HCOOH* dissociation into HCO* and OH* on Mo(110) with 2.9 preadsorbed (CH₃)₃CN per nm², 1.75 nm² of surface per periodic cell | harmonic transition-state theory on r2SCAN+rVV10//rev-vdW-DF2 (remark: the same calculation in rev-vdW-DF2 missed its lab check on clean surfaces' barriers) | lg(k_fwd/s⁻¹) at 200 °C: 9.7 | lg(k_fwd/s⁻¹) at 300 °C: 10.3 | lg(k_fwd/s⁻¹) at 400 °C: 10.8 | log₁₀(k_−1/s⁻¹), reverse step, per site with θ = 1 for each reacting adsorbate, T = 300 °C: -3.5
TiN in Fm-3m, interstitial Ir | RPBE on r2SCAN geometries (remark: not checked against measurements) | solution energy of Ir relative to bulk Ir: 10.08 eV
(111) surface of silicon with every outermost atom terminated by a single hydrogen atom, etch step (*Si)3SiBr + HCl(g) → (*Si)2SiBrCl + *SiH (HCl breaking the Si-Si back bond), computational cell spanning 1.15 nm² in the surface plane | RPBE//r2SCAN+rVV10 (remark: r2SCAN+rVV10 missed its lab check on barriers; a higher saddle may lie on the way; a lower path may exist; other bonds change too) | reaction barrier measured from the adsorbed initial state: 2.36 eV | E_TS (relative to separated reactants): 2.37 eV | reverse barrier height (from an intermediate state): 1.70 eV
wurtzite ZnO in P6₃mc, hexagonal, molybdenum substituting for zinc, charge +2, spin 1, about C3v symmetry, nucleus: Mo with 5 O at 1.91 to 2.19 Å, part of the defect and with the most spin | hybrid DFT (HSE06) (remark: transition-metal guests' couplings missed their lab check; the orbital term is left out, and may be large) | ⁹⁵Mo hyperfine A-tensor eigenvalue with the smallest absolute value: 59.1 MHz | intermediate-magnitude principal value of the ⁹⁵Mo hyperfine tensor: 106 MHz | ⁹⁵Mo principal hyperfine coupling constant of largest magnitude: 106 MHz | core-polarization contribution to the isotropic ⁹⁵Mo hyperfine constant: 17.9 MHz
a-InGaO (In:Ga = 2:1), O atom (bonded to 2 In and 1 Ga at 1.87 to 2.29 Å), defect-free quenched configuration #8 | HSE06 on r2SCAN geometries (remark: such values missed their lab check; a learned potential made the glass) | NQCC C_Q for ¹⁷O: 4.62 MHz
the reaction SiH3Cl* → SiH3* + Cl* on Si-terminated TaSi2(10-12) precovered with 7.9 Br per nm², 1.53 nm² cell | harmonic transition-state theory on RPBE//rev-vdW-DF2 (remark: the surface itself rearranges; the layer rearranges into a lower form than its reference; an adsorbed state may be short-lived; the layer has a lower arrangement that the search missed; the layer rearranges into a higher form than its reference, and a lower one may exist; may include a further rebuilding of the surface) | log₁₀(k_−1/s⁻¹), reverse step, per site with θ = 1 for each reacting adsorbate, T = 300 °C: 7.2
reaction Ru(cod)(CO)3* → Ru(CO)3* + cod* on Ru(0001) precovered with 7.5 NH per nm², 1.59 nm² cell, cod: 1,5-cyclooctadiene | harmonic transition-state theory on optB88-vdW//rev-vdW-DF2 (remark: the same calculation in rev-vdW-DF2 missed its lab check on clean surfaces' barriers; it may split as it lands; the layer has a lower arrangement that the search missed; only an estimate, as no saddle converged; may be too fast, as any rise to the separated fragments isn't counted) | lg(k_fwd/s⁻¹) at 200 °C: -6.5 | lg(k_fwd/s⁻¹) at 300 °C: -2.6 | lg(k_fwd/s⁻¹) at 400 °C: 0.2
Cl adatom on Al-terminated NiAl(100) | rev-vdW-DF2 | zero-point energy change on adsorption (ΔZPE): 0.03 eV | sum of net atomic Bader charges over the adsorbate: -0.88 e | ΔΦ upon adsorption (1 adsorbate per 1.0 nm²): 0.06 eV | harmonic ν_max of the adsorbate: 231 1/cm
diffusion of the pair of substitutional Sn and a vacancy on Si sites along the (110) twin boundary in MnP-type NiSi | DFT (PBEsol) (remark: not checked against measurements) | barrier height for diffusive migration along [001]: 2.11 eV | barrier height for diffusive migration along [1-10]: 2.11 eV | migration barrier along the easiest direction, referenced to bulk: 0.58 eV | migration barrier in the easiest direction minus the bulk's, plus the segregation energy: -0.55 eV
the reaction Si3H8* → SiH3SiH2SiH2* + H* on Si-terminated Mo3Si(110) precovered with 17.0 O per nm², 1.35 nm² cell | rev-vdW-DF2 (remark: this method missed its lab check on clean surfaces' barriers; the surface itself rearranges; the layer rearranges into a lower form than its reference; an adsorbed state may be short-lived; it may split as it lands; the layer has a lower arrangement that the search missed; counts from the reactant's rearranged layer; the top may be too high, as its layer is in a higher form than the reactant's; the search may have missed a lower arrangement of the layer; may include a further rebuilding of the surface; a lower path, on which other bonds change too, may exist) | transition-state energy relative to the adsorbed reactant: 1.15 eV
Al interstitial in a-As₂Se₃, charge state q = +3, electron chemical potential at midgap, average over the cells' most stable sites | PBEsol on r2SCAN geometries (remark: not checked against measurements; a learned potential made the glass; the guest binds to a flaw of the glass in some cells) | solution energy relative to bulk Al: -0.28 eV | solution energy relative to a free aluminum atom: -4.09 eV
amorphous mixed oxide of indium, gallium and zinc in the atomic proportions 5:1:6, O atom (bonded to 1 In and 3 Zn; 3.26 Å from the defect) at interstitial H (charge -1; as H on metal; nearest metals Zn at 1.6 Å, In at 2.6 Å, Zn at 2.7 Å, Ga at 3.1 Å and Zn at 3.1 Å) | LAK on r2SCAN geometries (remark: such values missed their lab check; a learned potential made the glass; usually not the lowest form at this charge; includes a lasting rearrangement of the glass) | NQCC C_Q for ¹⁷O: 2.63 MHz